Calculated properties

compound, space group, case, theory, remark, result
monoclinic lithium bismuth oxide Li3BiO4, P2/c, "neutral V_O (5-fold site), 32-atom cell, μ_i = μ_i(pure element)", DFT (r2SCAN), -, formation energy 2.40 eV
BaLaAu4, I-4m2, -, DFT-PBEsol, without LO-TO splitting, highest zone-center phonon 153 cm-1
orthorhombic LaCN2F(100), Cmcm, 3.8 Å slab, r2SCAN+SOC, doubtful: it includes the strain energy of another functional's geometry, surface energy 0.48 J/m2
monoclinic SrGe2I3Br3, Cm, -, HLE16, doubtful, hole mass (harmonic mean over directions) 1.621 m_e
tetragonal niobium telluride Nb2Te, P4/nmm, "neutral H_i, 24-atom supercell, Te-rich conditions", r2SCAN+D3(BJ), -, formation energy -0.33 eV
tetragonal Ta-Ru-Ir-Al compound Ta2Ru3IrAl2(110), P4mm, 8.7 Å slab, DFT (r2SCAN), -, calculated band gap 0.00 eV
triclinic potassium chromium oxide KCr3O8, P-1, "neutral O_i, 36-atom supercell", hybrid DFT (HSE06), -, calculated widest gap near the Fermi level 2.641 eV; calculated gap between filled and empty levels 2.641 eV; net spin moment of the cell 9 μB; largest spin moment on one atom 2.518 μB
monoclinic Cd2HgSeTe2, Cm, "neutral V_Cd (next to 2 Se and 2 Te), 36-atom supercell", DFT (r2SCAN), -, mean outward shift of the defect site's first shell of neighbours -0.195 Å; largest shift of a host atom 0.315 Å
orthorhombic Zr-Ga compound ZrGa2, Cmmm, -, LDA (VWN), -, density of states within about 0.4 eV of the Fermi level 0.366 states/eV per atom
tetragonal calcium nickel aluminum silicide Ca2Ni3AlSi4, P-4m2, "neutral V_Si (site 3 of 3), 30-atom supercell", DFT (r2SCAN), -, mean outward shift of the defect site's first shell of neighbours -0.018 Å; largest shift of a host atom 0.448 Å
LaAgCu, C2/m, -, hybrid DFT (HSE06), -, calculated band gap 0.00 eV
Ta3MoS7Se, R3m, -, r2SCAN+D3(BJ), -, lattice constant a 3.302 Å; lattice constant c 73.53 Å
tetragonal Ca-Ti-Nb-Ir compound CaTiNbIr2, I-4m2, "Sc_Ca, 1/5 substitution", DFT-PBEsol, -, substitution energy 0.03 eV
orthorhombic Ba-In-Sn compound Ba5In2Sn, Fmmm, "Sb_Sn, 1/4 substitution", hybrid DFT (HSE06), -, substitution energy -1.20 eV
monoclinic Ge2SbTe4(110), C2/m, 7.8 Å slab, hybrid DFT (HSE06), -, work function 4.89 eV
orthorhombic magnesium vanadium oxide MgVO3, Cmcm, "Mo_Mg, 16.7% Mo substitution", AM05, -, net spin moment of the cell 8 μB; largest spin moment on one atom 1.240 μB